Calculated properties

r²SCAN+rVV10 run on K5PS (space group P6_3/mmc) finished: bulk modulus = 18 GPa
r2SCAN run on BeZnS2 (space group I-42d) finished: bulk modulus = 87 GPa
r2SCAN run on HfYN (space group R-3m) finished: bulk modulus = 121 GPa
r2SCAN run on CoZrAs (space group Pnma) finished: bulk modulus = 168 GPa
r2SCAN run on Al2GaIr4KGe (space group P4/nmm) finished: bulk modulus = 41 GPa
r2SCAN run on CaBaGeO4 (space group Pnma) finished: bulk modulus = 87 GPa
r2SCAN run on CuDyPbSe3 (space group Pnma) finished: bulk modulus = 52 GPa
r²SCAN+rVV10 run on RhTeBr (space group Pmmn) finished: bulk modulus = 39 GPa
r2SCAN run on Na2Tl5Ag3Mg2Hg2S14 (space group C222) finished: bulk modulus = 49 GPa
r²SCAN+rVV10 run on Cd2Ba6As2S5 (space group R-3m) finished: bulk modulus = 48 GPa
r2SCAN run on Ga4Ni5Co2Sb4 (space group R-3m) finished: bulk modulus = 137 GPa
r2SCAN run on AlZn2Pt5Si7 (space group R3m) finished: bulk modulus = 156 GPa
r²SCAN+rVV10 run on Zr4Mg2Tb2NaB10 (space group P-3m1) finished: bulk modulus = 103 GPa
r2SCAN run on ZnIrOsV (space group R-3m) finished: bulk modulus = 280 GPa
r2SCAN run on Mo4HgS8 (space group Cmc2_1) finished: bulk modulus = 25 GPa
r²SCAN+U run on HfMn7Ag8F48 (space group P-1) finished: bulk modulus = 32 GPa
r2SCAN run on Cd2Pb3S3F4 (space group C2) finished: bulk modulus = 42 GPa
r2SCAN run on Ir2B (space group Pnnm) finished: bulk modulus = 310 GPa
r2SCAN run on Zr2BaSi8N14 (space group P3m1) finished: bulk modulus = 212 GPa
r²SCAN+rVV10 run on HoGeTe3 (space group R-3) finished: bulk modulus = 24 GPa
r²SCAN+rVV10 run on Sr2TeS (space group R-3m) finished: bulk modulus = 44 GPa
r²SCAN+rVV10 run on GaZnOF3 (space group Pmn2_1) finished: bulk modulus = 140 GPa
r²SCAN+rVV10 run on HgSb2O6 (space group P-31m) finished: bulk modulus = 129 GPa
r2SCAN run on Sc2V2C3 (space group C2/m) finished: bulk modulus = 171 GPa